Computed values

According to PBEsol, a film with its surfaces parallel to the (100) planes of FeCo4Ge (thickness ≈ 15 Å, indices referred to the ordered cell, Ni substituted for the outermost Co) has a magnetic moment of 1.1 μB per atom.
At the v2-sregTM level, Si substituting for C (site 2 of 2) in Sc8C4N (R-3m) (dopant: Si, 6.25%) (remark: doubtful: the average over energy may be far from the value at the Fermi level itself, and can even change the other way) shows a density of states within about 0.4 eV of the Fermi level of 0.577 states/eV per atom.
According to MN15-L, Ba2Mg3AlGe4 (P-4m2) has a density of states within about 0.4 eV of the Fermi level of 0.182 states/eV per atom.
At the r2SCAN+rVV10 level, Cd9Al2Zn13O24 (P31m) (middle pair) (remark: doubtful: the reference from which the result counts may be unsound) shows an interaction energy of the pair (negative for attraction) of 1.131 eV.
At the r2SCAN level, a (1 1 0)-oriented surface of Sr2ZnPAs (Cmc2_1) (slab thickness = 4.1 Å) shows an electron affinity of 1.8 eV.
According to HISS, a (1 0 0)-oriented surface of RbKSb2S4 (C2) (slab thickness = 11.4 Å) has a calculated smallest direct gap of 2.734 eV.
According to PBEsol+SOC, a (10-10) film of CoSn (about 10 Å thick, with Pb for the outermost Sn) has a work function of 4.1 eV.
According to r2SCAN, a (1 0 0)-oriented surface of LaZnPO (P4/nmm) (slab thickness = 6.0 Å) has an electron affinity of 3.0 eV.